Calculated properties

transition-state theory on r²SCAN-D4//PBE0-D3(BJ) gives the gas-phase reaction AsH2(NMe2) → AsH3 + MeN=CH2 (remark: not checked against measurements) a log10 of the first-order rate coefficient at the high-pressure limit, in s⁻¹, at 200 °C of -21.8, a log10 of the first-order rate coefficient at the high-pressure limit, in s⁻¹, at 300 °C of -15.7 and a log10 of the first-order rate coefficient at the high-pressure limit, in s⁻¹, at 400 °C of -11.3.
transition-state theory on ωB97M-V//PBE0-D3(BJ) predicts that the gas-phase reaction Si(NMe2)3(O2CH) → SiH(NMe2)3 + CO2 (remark: not checked against measurements) has a log10 of the first-order rate coefficient at the high-pressure limit, in s⁻¹, at 200 °C of -12.6, a log10 of the first-order rate coefficient at the high-pressure limit, in s⁻¹, at 300 °C of -8.2 and a log10 of the first-order rate coefficient at the high-pressure limit, in s⁻¹, at 400 °C of -5.0.
transition-state theory on r²SCAN-D4//PBE0-D3(BJ) gives the gas-phase reaction AlH2(OMe) → AlH3 + HCHO (remark: not checked against measurements; the saddle lies below the separated products) a log10 of the first-order rate coefficient at the high-pressure limit, in s⁻¹, at 200 °C of -8.7, a log10 of the first-order rate coefficient at the high-pressure limit, in s⁻¹, at 300 °C of -4.3 and a log10 of the first-order rate coefficient at the high-pressure limit, in s⁻¹, at 400 °C of -1.2.
transition-state theory on CCSD(T)//PBE0-D3(BJ) gives the gas-phase reaction Mo(OMe)4 → MoH(OMe)3 + HCHO (remark: not checked against measurements; the saddle lies below the separated products; a ground state's spin is unsure; the products need a change of spin) a log10 of the first-order rate coefficient at the high-pressure limit, in s⁻¹, at 200 °C of 4.0, a log10 of the first-order rate coefficient at the high-pressure limit, in s⁻¹, at 300 °C of 5.6 and a log10 of the first-order rate coefficient at the high-pressure limit, in s⁻¹, at 400 °C of 6.8.
transition-state theory on PBE0-D3(BJ) gives the gas-phase reaction GeCl3(NHtBu) → GeCl3(NH2) + Me2C=CH2 (remark: not checked against measurements) a log10 of the first-order rate coefficient at the high-pressure limit, in s⁻¹, at 200 °C of -14.2, a log10 of the first-order rate coefficient at the high-pressure limit, in s⁻¹, at 300 °C of -9.3 and a log10 of the first-order rate coefficient at the high-pressure limit, in s⁻¹, at 400 °C of -5.8.
transition-state theory on ωB97M(2)//PBE0-D3(BJ) predicts that the gas-phase reaction Zr(NMe2)3(OtBu) → Zr(NMe2)3(OH) + Me2C=CH2 (remark: not checked against measurements) has a log10 of the first-order rate coefficient at the high-pressure limit, in s⁻¹, at 200 °C of -15.1, a log10 of the first-order rate coefficient at the high-pressure limit, in s⁻¹, at 300 °C of -10.0 and a log10 of the first-order rate coefficient at the high-pressure limit, in s⁻¹, at 400 °C of -6.5.
transition-state theory on PBE0-D3(BJ) gives the gas-phase reaction AlMe2(NHMe) → AlHMe2 + HN=CH2 (remark: not checked against measurements; the saddle lies below the separated products) a log10 of the first-order rate coefficient at the high-pressure limit, in s⁻¹, at 200 °C of -5.7, a log10 of the first-order rate coefficient at the high-pressure limit, in s⁻¹, at 300 °C of -2.4 and a log10 of the first-order rate coefficient at the high-pressure limit, in s⁻¹, at 400 °C of -0.1.
transition-state theory on r²SCAN-D4//PBE0-D3(BJ) gives the gas-phase reaction Si(NHMe)4 → SiH(NHMe)3 + HN=CH2 (remark: not checked against measurements) a log10 of the first-order rate coefficient at the high-pressure limit, in s⁻¹, at 200 °C of -22.1, a log10 of the first-order rate coefficient at the high-pressure limit, in s⁻¹, at 300 °C of -15.9 and a log10 of the first-order rate coefficient at the high-pressure limit, in s⁻¹, at 400 °C of -11.6.
transition-state theory on CCSD(T)//PBE0-D3(BJ) gives the gas-phase reaction AsH2(NEt2) → AsH3 + EtN=CHMe (remark: not checked against measurements) a log10 of the first-order rate coefficient at the high-pressure limit, in s⁻¹, at 200 °C of -23.4, a log10 of the first-order rate coefficient at the high-pressure limit, in s⁻¹, at 300 °C of -17.0 and a log10 of the first-order rate coefficient at the high-pressure limit, in s⁻¹, at 400 °C of -12.5.
transition-state theory on PBE0-D3(BJ)//ωB97M-V gives the gas-phase reaction HfCl3(OiPr) → HfHCl3 + Me2CO (remark: not checked against measurements; the saddle lies below the separated products) a log10 of the first-order rate coefficient at the high-pressure limit, in s⁻¹, at 200 °C of -10.0, a log10 of the first-order rate coefficient at the high-pressure limit, in s⁻¹, at 300 °C of -5.0 and a log10 of the first-order rate coefficient at the high-pressure limit, in s⁻¹, at 400 °C of -2.3.
transition-state theory on ωB97M(2)//PBE0-D3(BJ) gives the gas-phase reaction AlH2(hmds) → AlH + SiMe3(NHSiMe3) (hmds: bis(trimethylsilyl)amido) (remark: not checked against measurements) a log10 of the first-order rate coefficient at the high-pressure limit, in s⁻¹, at 200 °C of -19.8, a log10 of the first-order rate coefficient at the high-pressure limit, in s⁻¹, at 300 °C of -13.9 and a log10 of the first-order rate coefficient at the high-pressure limit, in s⁻¹, at 400 °C of -9.8.
transition-state theory on r²SCAN-D4//PBE0-D3(BJ) gives the gas-phase reaction Hf(NMe2)3(NEtMe) → Hf(NHMe)(NMe2)3 + C2H4 (remark: not checked against measurements) a log10 of the first-order rate coefficient at the high-pressure limit, in s⁻¹, at 200 °C of -16.5, a log10 of the first-order rate coefficient at the high-pressure limit, in s⁻¹, at 300 °C of -11.3 and a log10 of the first-order rate coefficient at the high-pressure limit, in s⁻¹, at 400 °C of -7.6.